First-principles data

Compound  System  Theory  Remark  Core-level O 1s binding-energy shift (relative to its element's mean in the defect-free film) [eV]
InGaZnO4 quenched into the amorphous state at 3 K ps⁻¹  O atom (neighbours In at 2.09 Å (which has 4 O), In at 2.16 Å (6 O), In at 2.17 Å (6 O), In at 2.39 Å (6 O)), sample 3, generated by quenching, no defect introduced  LAK ΔSCF on r2SCAN geometries  not checked against measurements; a learned potential made the glass  -0.43